Simulation summary

Si(111), with one H on each top Si atom, etch step (*Si)GeHCl2 + H2O(g) → *SiH + GeHCl2(OH)(g) (H2O breaking the last Ge-Si back bond), 1.15 nm² cell by r2SCAN+rVV10 → new Si-H bond length in the product 1.50 Å